monoclinic HfO$_2$(-111) hydroxylated to 2.3 bridged and 2.3 terminal OH groups/nm², C atom (in C9H24HfN3; bonded to 3 H and C; one of 3 alike) of the adsorbed product of the step O-H* + Hf(NEtMe)4 → O-Hf(NEtMe)3* + HNEtMe, areal coverage of 0.76 per square nanometer / HSE06 ΔSCF on r2SCAN+rVV10 geometries (remark: not checked against measurements; the product may have lower forms) / C 1s binding energy shift relative to C bonded to 3 H and one C in gas-phase Hf(NEtMe)4: -0.13 eV
Ru(0001) with one hcp-bound O atom per four top-layer Ru atoms (2×2 periodicity), C atom (bonded to 3 C and Ru; one of 3 alike) of intact adsorbed (2,4-dimethylpentadienyl)(ethylcyclopentadienyl)ruthenium, areal coverage of 0.99 per square nanometer / r2SCAN ΔSCF on r2SCAN+rVV10 geometries (remark: not checked against measurements) / core-level C 1s binding-energy shift (relative to C bonded to 3 C and Ru in gaseous Ru(EtCp)(dmpd), 1.42, 1.43, 1.50 and 2.23 Å from its heavy neighbours, after adding the adsorbate-free surface's work function): 0.41 eV / initial-state part of the C 1s shift (relative to C bonded to 3 C and Ru in gaseous Ru(EtCp)(dmpd), 1.42, 1.43, 1.50 and 2.23 Å from its heavy neighbours, after adding the adsorbate-free surface's work function): 2.03 eV / final-state (screening) part of the C 1s shift (relative to C bonded to 3 C and Ru in gaseous Ru(EtCp)(dmpd), 1.42, 1.43, 1.50 and 2.23 Å from its heavy neighbours, after adding the adsorbate-free surface's work function): -1.62 eV
diamond cubic Si (Fd-3m), interstitial C, charge 0, atom: C with 3 Si at 1.73 to 1.81 Å, part of the defect / HSE06 ΔSCF on r2SCAN geometries (remark: such values missed their lab check; one k-point can split like atoms by about 0.3 eV; r2SCAN's shift here is over 100% off that measured for like bonds) / ΔE$_B$(C 1s) relative to C_Si (q = 0): -2.55 eV
α-cristobalite SiO$_2$(101) surface with 4.9 single silanol groups per nm², C atom (bonded to H, 2 C and Sc; C-C 1.42 to 1.43 Å, C-Sc 2.43 Å) of intact adsorbed ScCp3, areal coverage of 0.61 per square nanometer / r2SCAN ΔSCF on r2SCAN+rVV10 geometries (remark: not checked against measurements; partly dissociated, with a bond stretched by over 18%) / core-level C 1s binding-energy shift (relative to C bonded to H, 2 C and Sc in gaseous ScCp3): -1.12 eV / initial-state part of the C 1s shift (relative to C bonded to H, 2 C and Sc in gaseous ScCp3): -0.51 eV / final-state (screening) part of the C 1s shift (relative to C bonded to H, 2 C and Sc in gaseous ScCp3): -0.61 eV
Mo(110), with half a layer of O in threefold hollows (2×1), C atom (in C5H7O2; bonded to O and 2 C; one of 2 alike) of reacted acetylacetone (enol) (split into C5H7O2 (on Mo) and H (on Mo)), coverage 0.89 per nm² / RPBE ΔSCF on r2SCAN+rVV10 geometries (remark: not checked against measurements; other products may be lower) / core-level C 1s binding-energy shift (relative to C bonded to O and 2 C in gaseous Hacac, 1.25, 1.43 and 1.50 Å from its heavy neighbours, after adding the adsorbate-free surface's work function): -2.45 eV
TiN(100) (clean surface), C atom (bonded to 3 H and C; one of 2 alike) of intact adsorbed AlMe2(OiPr), areal coverage of 0.86 per square nanometer / PBEsol ΔSCF on r2SCAN+rVV10 geometries (remark: not checked against measurements; the hole is probably overscreened in this small cell) / core-level C 1s binding-energy shift (relative to C bonded to 3 H and C in gaseous AlMe2(OiPr), after adding the adsorbate-free surface's work function): -1.57 eV
amorphous Al2O3 with 7.2 OH per nm², C atom (in C2H5Zn; bonded to 3 H and C) of reacted ZnEt2 (split into C2H5Zn (on O) and C2H5 (on Al)), coverage 0.45 per nm² / HSE06 ΔSCF on r2SCAN+rVV10 geometries (remark: not checked against measurements; one small patch, and a learned potential made the glass; the surface is metastable, as it has a lower form; other products may be lower) / core-level C 1s binding-energy shift (relative to C bonded to 3 H and C in gaseous ZnEt2): -0.86 eV
4H-SiC with SiO$_2$ films on its polar faces (model 2), C atom (bonded to 1 H at 1.08 Å and 3 Si at 2.00 to 2.01 Å; 0.5 Å into the amorphous SiO2 from the interface at the Si face (0001) of 4H-SiC) in a stack / PBEsol ΔSCF on HSE06 geometries (remark: atoms' shifts narrowly missed their lab check; one small model of the interface; includes this model's interface dipole) / ΔE$_B$(C 1s) referenced to the average line position inside the 4H-SiC layer: 0.33 eV / initial-state part of the C 1s XPS chemical shift, measured from the mean peak position inside the 4H-SiC: 0.50 eV / ΔBE(C 1s) from final-state screening (vs. 4H-SiC interior average): -0.17 eV
clean Ir(111), C atom (bonded to 3 H and Al) of intact adsorbed AlMe2(OiPr), areal coverage of 0.98 per square nanometer / r2SCAN ΔSCF on r2SCAN+rVV10 geometries (remark: not checked against measurements; partly dissociated, with a bond stretched by over 18%) / C 1s XPS chemical shift from C bound to 3 H and one Al in gas-phase (CH3)2AlOCH(CH3)2, with the work function of the surface before adsorption added: -0.99 eV / initial-state part of the C 1s shift (relative to C bonded to 3 H and Al in gaseous AlMe2(OiPr), after adding the adsorbate-free surface's work function): 0.92 eV / final-state (screening) part of the C 1s shift (relative to C bonded to 3 H and Al in gaseous AlMe2(OiPr), after adding the adsorbate-free surface's work function): -1.91 eV